gaseous SnHBr2, name: dibromohydridotin
functional: binary-encounter-Bethe (BEB) theory on Hartree-Fock orbitals with an ωB97M-V threshold
remark: not checked against measurements
total electron-impact ionization cross section at 10 eV: 0.152 Å²
total electron-impact ionization cross section at 12 eV: 0.648 Å²
total electron-impact ionization cross section at 15 eV: 2.81 Å²
total electron-impact ionization cross section at 20 eV: 6.10 Å²
total electron-impact ionization cross section at 30 eV: 9.84 Å²
total electron-impact ionization cross section at 50 eV: 12.1 Å²